Calculated properties

1. CaLiZn12 (Fm-3c): DFT (LDA) formation energy -0.22 eV/atom
2. CdK6Pb6Tl6 (R-3): DFT-r2SCAN formation energy -0.23 eV/atom
3. Sc4As3S (Cmmm): DFT-r2SCAN formation energy -1.75 eV/atom
4. K2O9Ti4 (P2_1/m): r²SCAN+U formation energy -3.09 eV/atom